Simulation summary

Q: What does r2SCAN give for pectolite (NaCa2Si3O8(OH))?
A: The hole effective mass along a direction 20° from [111] is 18 m_e and the hole effective mass along a direction 18° from [10−1] is 30 m_e.

Task: estimate the r2SCAN result for Pt5ZnP (P4/mmm).
Answer: ε′(633 nm) 0.79 and imaginary dielectric function ε2(633 nm) 33

Task: estimate the r2SCAN result for Er2Au (Pnma, No. 62).
Answer: intraband plasma frequency 2.48 eV, root mean square (RMS) electron velocity on the Fermi surface 2.71 ×10⁵ m/s, bulk resistivity × electron mean free path 24.2 ×10⁻¹⁶ Ω m², minimum plasma frequency 2.24 eV, largest principal plasma frequency 2.67 eV and figure of merit ρλ along the optimal transport axis 22.2 ×10⁻¹⁶ Ω m²

Task: estimate the r2SCAN+U result for SnW3(PO4)6 (P1).
Answer: valence band edge splitting ΔEv between spin channels 2.16 eV and conduction band edge splitting ΔEc between spin channels 0.57 eV

Task: estimate the r2SCAN+rVV10 result for Hg(PF6)Cl (C2, No. 5).
Answer: atomic volume 14.4 Å³ per atom

Q: What does r2SCAN give for BaPt2Ge2 (Cmcm)?
A: The unscreened intraband plasma energy is 2.77 eV, the smallest principal Drude plasma energy ħω_p is 2.49 eV, the lowest plasmon frequency is 12.57 eV, the solar absorptance of an opaque sample is 54 %, the visible transmittance T_vis at a film thickness of 10 nm is 29 % and the hyperbolic bandwidth is 0.00 eV.

Task: estimate the r2SCAN+rVV10 result for Sr2MgSb2 (Cmc2_1, No. 36).
Answer: atomic volume 33.7 Å³ per atom

Task: estimate the r2SCAN+rVV10 result for Ba3Sn2As4 (P21/c).
Answer: formation energy per atom -1.02 eV atom⁻¹

Q: What does r2SCAN give for ScTiCu (P4/nmm)?
A: The imaginary part of the dielectric constant due to interband transitions at 3 eV is 9.1 and the imaginary part of the dielectric constant due to interband transitions at 5 eV is 6.7.

Q: What does r2SCAN give for CaPt6Ga4 (P-6m2, No. 187)?
A: The unscreened intraband plasma energy is 3.79 eV, the smallest principal Drude plasma energy ħω_p is 3.21 eV, the lowest plasmon frequency is 14.97 eV, the localized surface plasmon resonance quality factor −ε1/ε2 at 633 nm is 0.10, the solar absorptance of an opaque sample is 41 % and the visible transmittance T_vis at a film thickness of 10 nm is 24 %.

Q: What does r2SCAN give for V4ZnC2Sb (P-6m2, No. 187)?
A: The maximum local spin magnetic moment μ_spin within a sphere is 0.67 μB.

Task: estimate the r2SCAN + SOC result for LiTlAgBr3 (P21/m).
Answer: electronic band gap at the r2SCAN+SOC level 2.55 eV

Q: What does r2SCAN give for CuAuZn4 (C2/m, No. 12)?
A: The unscreened intraband plasma energy is 8.30 eV, the smallest principal Drude plasma energy ħω_p is 7.82 eV, the lowest plasmon frequency is 11.62 eV, the localized surface plasmon resonance quality factor −ε1/ε2 at 633 nm is 2.0, the solar absorptance of an opaque sample is 18 % and the visible transmittance T_vis at a film thickness of 10 nm is 30 %.

Q: What does r2SCAN give for Rb2MgH4 (Pnma)?
A: The electron effective mass along the a axis is 0.57 m_e, the effective electron mass in the b direction is 0.81 m_e and the effective electron mass in the c direction is 1.4 m_e.

Task: estimate the r2SCAN+rVV10 result for CsSr2Br5 (Immm, No. 71).
Answer: main component Vzz of the EFG tensor at Cs -4.79 ×10²¹ V/m², electric field gradient asymmetry η at the cesium nucleus 0.54, Cs quadrupolar coupling constant CQ (absolute value) 0.397 MHz, frequency of the uppermost Cs NQR line 0.083 MHz, main component Vzz of the EFG tensor at Sr -2.13 ×10²¹ V/m² and electric field gradient asymmetry η at the strontium nucleus 0.44

Q: What does r2SCAN give for Pd8Ga2Al (C2/m, No. 12)?
A: The resistivity × MFP, worst axis is 15.6 ×10⁻¹⁶ Ω m².

Task: estimate the r2SCAN result for HfZr2CoRh2Al3 (Amm2, No. 38).
Answer: size of the spin moment per cobalt atom with spin-orbit interaction included 0.59 μB

Q: What does GW (G0W0@r2SCAN) give for MgZnPdO4 (Imma)?
A: The calculated band-gap energy is 2.49 eV.

Q: What does r2SCAN give for Ba2Mg6Si3 (P-62m, No. 189)?
A: The intraband plasma frequency is 2.06 eV, the root mean square (RMS) electron velocity on the Fermi surface is 3.27 ×10⁵ m/s, the bulk resistivity × electron mean free path is 39.8 ×10⁻¹⁶ Ω m², the minimum plasma frequency is 1.49 eV, the largest principal plasma frequency is 2.89 eV and the figure of merit ρλ along the optimal transport axis is 20.8 ×10⁻¹⁶ Ω m².

Task: estimate the r2SCAN result for TiIr4Zn2In (P4/mmm, No. 123).
Answer: formation energy per atom -0.49 eV atom⁻¹

Q: What does r2SCAN give for ZrMoAl (Imma, No. 74)?
A: The electronic DOS at the Fermi energy is 0.83 per eV per atom.

Task: estimate the r2SCAN+rVV10 result for Fr3O4At (Imm2, No. 44).
Answer: hole effective mass along the b axis 0.44 m_e, hole eff. mass (a direction) 25 m_e and hole mass parallel to the c-axis 44 m_e

Task: estimate the r2SCAN result for sodium hexafluorotantalate (Fm-3m, No. 225).
Answer: average Bader volume of Na 8.2 Å3, average Bader volume of Ta 8.6 Å3 and average Bader volume of F 17.3 Å3

Q: What does HSE06 give for KNaCe2Se4 (P2/m, No. 10)?
A: The calculated band-gap energy is 2.99 eV.